| Compound | Space group | Theory | Result |
|---|---|---|---|
| CGa2Ti6 | Fm-3m | r2SCAN | first-neighbor distance r(Ti–C) 2.08 Å; first-neighbor distance r(Ti–Ga) 2.89 Å |
| alpha-AgNpO5Se | - | r2SCAN | first-neighbor distance r(Se–O) 1.70 Å; first-neighbor distance r(Np–O) 1.85 Å; first-neighbor distance r(Ag–O) 2.31 Å |
| CaRu2PN | Cmcm | r2SCAN | first-neighbor distance r(Ru–N) 1.87 Å; first-neighbor distance r(Ru–P) 2.41 Å; first-neighbor distance r(Ca–N) 2.57 Å |
| AgNa3Pu2S6 | C2/m | r2SCAN | first-neighbor distance r(Pu–S) 2.69 Å; first-neighbor distance r(Na–S) 2.81 Å; first-neighbor distance r(Ag–S) 2.84 Å |
| NaCmCl4 | P-1 | r²SCAN+rVV10 | nearest-neighbour distance d(Cm–Cl) 2.64 Å; first-neighbor distance r(Na–Cl) 2.72 Å |
| KO4PuRb | Cmcm | r2SCAN | first-neighbor distance r(Pu–O) 1.88 Å; first-neighbor distance r(Rb–O) 2.81 Å; first-neighbor distance r(K–O) 2.88 Å |
| V2Rh3Ge | Cmmm | r2SCAN | first-neighbor distance r(Rh–Ge) 2.58 Å; first-neighbor distance r(V–Rh) 2.60 Å |
| Co4P4Sc3 | Immm | r2SCAN | first-neighbor distance r(Co–P) 2.24 Å; first-neighbor distance r(Sc–P) 2.63 Å |
| GaZn5 | P-62m | r2SCAN | first-neighbor distance r(Zn–Ga) 2.58 Å; distance between nearest zinc atoms 2.58 Å |
| CeDy3Na4S8 | R-3m | r2SCAN | first-neighbor distance r(Dy–S) 2.75 Å; first-neighbor distance r(Ce–S) 2.83 Å; first-neighbor distance r(Na–S) 2.88 Å |
| Co3Fe5 | Immm | r2SCAN | first-neighbor distance r(Fe–Co) 2.45 Å |
| SrAuZn | Pnma | r2SCAN | first-neighbor distance r(Au–Zn) 2.69 Å; first-neighbor distance r(Sr–Zn) 3.22 Å |
| TiCoGe | Pnma | r2SCAN | first-neighbor distance r(Co–Ge) 2.34 Å; first-neighbor distance r(Ti–Co) 2.63 Å |
| TaMnGaC | P-3m1 | r2SCAN | first-neighbor distance r(Mn–C) 2.01 Å; first-neighbor distance r(Ta–C) 2.16 Å; first-neighbor distance r(Mn–Ga) 2.67 Å |
| Y2CoRhZn | Imm2 | r2SCAN | first-neighbor distance r(Co–Rh) 2.44 Å; first-neighbor distance r(Co–Zn) 2.56 Å; first-neighbor distance r(Y–Co) 2.83 Å |
| AuCuSr3 | C2/m | r2SCAN | distance between nearest copper atoms 2.47 Å; first-neighbor distance r(Sr–Cu) 2.97 Å; first-neighbor distance r(Sr–Au) 3.21 Å |